First-principles data

Crystal & Space group & Case & Method & Strain energy per atom [meV atom⁻¹] & Average of the two in-plane principal stresses (tension taken as positive) [GPa] \\
\hline
GaB5P6 & Cm & -0.75% biaxial strain in the (001) plane & GFN1-xTB (tight binding) & 1.599 & -2.532 \\